Calculations on the recoil ejection of NH4 from the surface of rearranged form of amorphous Si3N4 with NH2 and NH, then modified (added HCl: 5.2 per nm²) (kick along the outward normal to the group NH4 as a whole, which has no covalent bonds to the surface and whose N lies 1.01 Å below the highest atom, 1.16 nm² cell at 0 K, one trajectory after a recoil of 5.975 eV) with r2SCAN molecular dynamics (remark: a learned potential made the glass) yield a net restoring force F acting on the recoiling NH<sub>4</sub> at 6.73 fs of 0.69 eV/Å, a net restoring force F acting on the recoiling NH<sub>4</sub> at 13.57 fs of 0.97 eV/Å, a net restoring force F acting on the recoiling NH<sub>4</sub> at 20.3 fs of 1.08 eV/Å, a net restoring force F acting on the recoiling NH<sub>4</sub> at 26.74 fs of 1.07 eV/Å, a net restoring force F acting on the recoiling NH<sub>4</sub> at 34.7 fs of 1.00 eV/Å and a net restoring force F acting on the recoiling NH<sub>4</sub> at 42.68 fs of 0.87 eV/Å.